First-principles data

The neutral aluminum vacancy (V(Al)) (site 6 of 6) in Al3N2As (#156) (supercell size: 36 atoms) was studied in DFT (r2SCAN), where its DOS near E_F (about ±0.4 eV) equals 0.104 states/eV per atom. Within rMS-RPBEl, the neutral tellurium vacancy (V(Te)) (site 2 of 3) in Sc5SbTe5 (#2) (supercell size: 33 atoms) is found to have a DOS near E_F (about ±0.4 eV) of 0.452 states/eV per atom. Within hybrid DFT (HSE06), a neutral lanthanum-on-palladium antisite defect (La(Pd)) (site 3 of 4) in LaHf2Pd9 (#123) (supercell size: 24 atoms) is found to have a DOS near E_F (about ±0.4 eV) of 0.335 states/eV per atom. Within DFT (r2SCAN), oxygen incorporated on the phosphorus sublattice (O(P)) in Al5P2Sb3 (#119) (1 in every 10 substituted) (remark: doubtful: the result may have an error that comes from the set-up or the analysis) is found to have a maximum atom-resolved spin moment of 0.154 μB.